First-principles data

| Compound | Symmetry | System | Method | Remark | Result |
|---|---|---|---|---|---|
| Ni2RhB | Cmcm | - | DFT (r2SCAN) | - | d ln M/d ln V 2.02; incompressibility K 250 GPa |
| potassium neptunium sulfide KNp2S4 | No. 10 | - | r2SCAN+rVV10 | - | mean Bader atomic volume of potassium 22.2 Å^3; mean Bader atomic volume of neptunium 20.2 Å^3; mean Bader atomic volume of sulfur 33.7 Å^3 |
| titanium iridium oxide Ti3IrO | No. 63 | - | DFT (r2SCAN) | - | shear modulus of elasticity 95.3 GPa; Young's modulus (Y) 248 GPa; Poisson's ratio ν 0.30; density 8.71 g/cm^3; incompressibility K 207 GPa; elastic anisotropy (universal index) 0.32 |
| RbInSb | C2/m | - | r2SCAN+rVV10 | - | occupied Sb 5s band centre relative to the VBM -9.08 eV; number of electrons in occupied 5p states per Sb atom 3.9; occupied Sb 5p band centre relative to the VBM -2.23 eV |
| rubidium osmium oxide Rb4OsO4 | No. 87 | - | r2SCAN shifted to the HSE06 gap | - | long-wavelength refractive index 1.89; ε_∞ 3.56; real part of the complex refractive index at 589 nm 1.96; birefringence in the long-wavelength limit 0.158; Δn(589 nm) 0.172; direct-transition absorption onset at α = 1 × 10⁴ cm⁻¹ 2.90 eV |
| intermetallic BaYCu10 | No. 47 | - | DFT (r2SCAN) | - | Ba 5d partial density of states at the Fermi level per eV per Ba atom 0.63; Y 4d partial density of states at the Fermi level per eV per Y atom 1.08; Cu 3d partial density of states at the Fermi level per eV per Cu atom 0.12 |
| intermetallic Y3RhIr2Sn3 | No. 189 | 119Sn Mössbauer spectrum | DFT (r2SCAN) | - | Sn Mössbauer shift δ (w.r.t. CaSnO3 or SnO2) 1.66 mm/s; nuclear quadrupole splitting of Sn 0.48 mm/s; electric field gradient (EFG) V_zz at tin nuclei -5.54 ×10²¹ V/m²; asymmetry parameter of the electric field gradient at Sn 0.53 |
| Na2Ag(CO3)2 | No. 14 | - | DFT (r2SCAN) | - | electron effective mass along [001] 3.9 m_e; effective mass of electrons along the crystallographic b axis 4.5 m_e |
| Ni3Sn-type La3Al | No. 194 | - | DFT (r2SCAN) | - | ΔE_f -0.26 eV per atom |
| Sr2TeSe | P4/mmm | - | r2SCAN+rVV10 | - | mean Bader atomic volume of strontium 20.2 Å^3; mean Bader atomic volume of tellurium 50.0 Å^3; mean Bader atomic volume of selenium 45.0 Å^3 |
| thorium rhenium phosphide ThRe4P2 | No. 65 | - | DFT (r2SCAN) | - | N(E_F) with SOC 0.28 per eV per atom |
| intermetallic La4RhCu3 | No. 25 | - | DFT (r2SCAN) | - | distance between nearest copper atoms 2.65 Å; shortest La–Rh distance 2.79 Å; shortest Rh–Cu distance 2.82 Å; shortest La–Cu distance 2.98 Å |
| K2Ba3Cu2Sb2S10 | No. 12 | - | r2SCAN+rVV10 | - | energy above the ground-state hull 4 meV atom⁻¹; cohesive energy E_c 4.03 eV per atom; density 4.12 g/cm^3; formation energy per atom including spin-orbit coupling -1.235 eV per atom |
| LaRhAsO | No. 129 | - | DFT (r2SCAN) | - | shortest La–O distance 2.39 Å; shortest Rh–As distance 2.44 Å |
| Y2SbO2 | I4/mmm | - | DFT (r2SCAN) | - | incompressibility 80 GPa |
| Gd3Ni2 | C2/m | - | DFT (r2SCAN) | - | ΔE_f -0.26 eV per atom |
| Na2NpSnO6 | P21/c | - | hybrid DFT (HSE06) | - | calculated band gap 3.42 eV |
| intermetallic PdPt2Zn | No. 65 | - | DFT (r2SCAN) | metallic, and in good metals electrons carry most of the heat | K/G 3.04; speed of longitudinal sound waves 4.42 km s⁻¹; v_t 2.11 km s⁻¹; v_m 2.37 km s⁻¹; Debye temperature 289 K; lower limit of lattice thermal conductivity 0.80 W/(m K) |
| In2HfSe3 | P21/m | - | r2SCAN+rVV10 shifted to the HSE06 gap | - | calculated onset–gap separation (E_onset − E_gap) 0.56 eV; direct-transition absorption onset at α = 10 × 10⁴ cm⁻¹ 1.77 eV; linear absorption coefficient (direct transitions, 589 nm) 27 per μm; maximum theoretical PV efficiency for a 0.5-micrometer-thick absorber (direct absorption only) 0.5 % |
| intermetallic Sr2PdAu | No. 11 | - | DFT (r2SCAN) | - | average QTAIM charge of Sr 1.34 e; average QTAIM charge of Pd -1.34 e; average QTAIM charge of Au -1.33 e |
| Fe3O2F4 | Cmmm | - | hybrid DFT (HSE06) | - | calculated smallest valence-to-conduction band separation at the same k-point 1.96 eV |
| rubidium barium thorium selenide Rb2BaThSe4 | No. 10 | - | r2SCAN+rVV10 | - | effective mass of electrons along the crystallographic b axis 0.50 m_e; effective mass of electrons in the [101] direction 0.67 m_e; electron effective mass along an axis tilted 2 degrees from [10−1] 2.5 m_e |
| HgWCl4 | P-1 | - | r2SCAN+U+rVV10 | - | electron effective mass at 18° from the a axis 1.6 m_e; electron effective mass along an axis tilted 11 degrees from [01−1] 5.9 m_e; electron effective mass along an axis tilted 21 degrees from [1−1−1] 21 m_e |
| C2H8AsNO6 | P21/c | - | r2SCAN+rVV10 | - | electron effective mass m* 0.88 m_e |
| MgIn8 | I4/mmm | - | DFT (r2SCAN) | - | σ_abs/V for a small spherical nanoparticle in water at λ = 400–700 nm 3.2 μm²/μm³; σ_abs/V for a small spherical nanoparticle in water at λ = 700–1350 nm 0.90 μm²/μm³ |
| intermetallic Zr2MoIr | No. 123 | - | DFT (r2SCAN) | - | real relative permittivity (n² − k²) at 633 nm 3.8; imaginary part of the relative permittivity at 633 nm 23 |
| lithium platinum fluoride LiPtF6 | No. 148 | - | DFT (r2SCAN) | - | interband contribution to ε_2 at 0.5 eV 4.1; interband contribution to ε_2 at 0.75 eV 0.01; interband contribution to ε_2 at 1 eV 0.00; interband contribution to ε_2 at 1.25 eV 0.00; interband contribution to ε_2 at 1.5 eV 0.00; interband contribution to ε_2 at 2 eV 0.82 |
| potassium silver magnesium bromide K3Ag3MgBr8 | No. 166 | - | r2SCAN+rVV10 | - | V/N 29.7 Å³/atom |
| RbCaZrF7 | Cmcm | - | DFT (r2SCAN) | - | energy above the ground-state hull 0.0 meV atom⁻¹; cohesive energy E_c 5.43 eV per atom; density 3.55 g/cm^3 |
| intermetallic Y2CuAu4Ga3 | No. 115 | - | DFT (r2SCAN) | - | number of electrons in occupied 4d states per Y atom 2.0; occupied Y 4d band centre relative to E_F -2.42 eV; number of electrons in occupied 3d states per Cu atom 9.7; occupied Cu 3d band centre relative to E_F -2.54 eV; number of electrons in occupied 5d states per Au atom 9.5; occupied Au 5d band centre relative to E_F -5.28 eV |
| strontium zinc germanide Sr3Zn4Ge4 | No. 71 | - | DFT (r2SCAN) | - | average QTAIM charge of Sr 1.38 e; average QTAIM charge of Zn -0.05 e; average QTAIM charge of Ge -0.98 e |
| intermetallic La2IrCu | No. 11 | - | DFT (r2SCAN) | - | calculated band gap in the presence of spin-orbit coupling 0.00 eV |